[HISS] CsFeMo2O8 (P-3m1), neutral Mo vacancy, 36-atom cell (remark: not the ground state; doubtful): calculated width of the largest electronic gap close to EF = 3.888 eV
[rMS-RPBEl] BaMgAu (P-62m), (10-10) surface, 14.0 Å film: work function = 2.0 eV
[BLYP] Ta4CoP (P4/mcc, tetragonal): density of states within about 0.4 eV of the Fermi energy = 0.755 states/eV per atom
[HSE06 hybrid DFT] cubic barium silicide, zirconium substitutional on barium (Zr_Ba), 1 out of 8: total spin magnetic moment of the cell = 2 μ_B, maximum local spin moment = 0.839 μ_B